Simulation summary

Calculations on PdEu2Si3 (P6/mmm, #191) with r2SCAN yield a Si–Si nearest-neighbor distance of 2.36 Å, a nearest-neighbour Pd–Si distance of 2.42 Å, a nearest-neighbour Eu–Si distance of 3.20 Å and a nearest-neighbour Eu–Pd distance of 3.22 Å.